[r2SCAN+D3(BJ)] monoclinic BiBr3 [C2/m], Si incorporated on the Bi sublattice, 1 in every 8 substituted: cell parameter a = 7.082 angstrom, cell length b = 12.26 angstrom, unit-cell edge length c = 6.831 angstrom, ⟨dNN⟩ (dopant site, 6-fold coordination) = 2.574 angstrom, relative change in mean atomic volume = -2.408 %
[DFT (PBE)] monoclinic Cd3SeTe2 [Cm], Sb incorporated on the Se sublattice, 1 in every 5 substituted: cell parameter a = 7.986 angstrom, cell length b = 13.75 angstrom, unit-cell edge length c = 4.618 angstrom, ⟨dNN⟩ (dopant site, 4-fold coordination) = 2.791 angstrom, relative change in mean atomic volume = 1.068 %
[DFT-LDA] cubic ordered Zn0.25Cd0.75Te [P-43m]: cell parameter a = 6.304 angstrom, mass density = 6.052 g/cm3, mean nearest-neighbor separation = 2.674 angstrom, average bond length from Te to its 4 closest atoms = 2.731 angstrom
[DFT (PBE)] SnSi5C4Ge2 [P3m1]: cell parameter a = 3.420 angstrom, unit-cell edge length c = 17.37 angstrom